crystal, symmetry, system, functional, result
ZrMoZn4, F-43m, -, DFT (r2SCAN), DOS within ~0.2 eV of EF 0.407 states/eV per atom; Drude plasma energy ħω_p averaged over directions 2.313 eV; orientation-averaged ρλ product 28.50 10⁻¹⁶ Ω m²
Au2HgGeTe4, I-42m, -, HISS, DOS within ~0.2 eV of EF 0.014 states/eV per atom
Lu3Zr2N4, P-3m1, on the lattice of Y3Zr2N4, OFR2, DOS within ~0.2 eV of EF 0.402 states/eV per atom
ScMnCo4, F-43m, -, LDA+U, DOS within ~0.2 eV of EF 1.340 states/eV per atom; spin polarisation in the vicinity of the Fermi level -23.05 %; maximum local spin moment 3.165 μ_B